{"formula": "bare W(110)", "case": "reaction HfCp(NMe2)3 → C11H22HfN3* + H* (by C-H scission; HfCp(NMe2)3 = (cyclopentadienyl)tris(dimethylamido)hafnium) at a full inhibitor layer of N,N-dimethylaniline (bound by PhNMe2 → C8H10N* + ½ H2; 2.0 per nm²), 1.48 nm² cell, gas at 10 Pa", "xc": "transition-state theory on r²SCAN+rVV10", "remark": "not checked against measurements; a product has no bond to the surface, and might desorb; with estimated vibrations", "log10 of the reverse rate constant in s⁻¹ (250 °C)": 4.5}
{"formula": "non-crystalline HfO2 with 6.7 surface OH groups per square nanometer", "case": "reaction [C4H9S]* + MoCl5 → Cl* + [C4H9S]MoCl4 at a full inhibitor layer of butanethiol (bound by BuSH + OH* → C4H9S* + H2O; 3.3 per nm²), 1.19 nm² surface unit cell, gas-phase pressure of 10 Pa", "xc": "transition-state theory on r²SCAN+rVV10", "remark": "not checked against measurements; an unconfirmed saddle; in the adsorbed product the ligand only bridges to the surface; one patch of a glass that a learned potential made; with estimated vibrations", "log10 of the reverse rate constant in s⁻¹ (400 °C)": 8.8}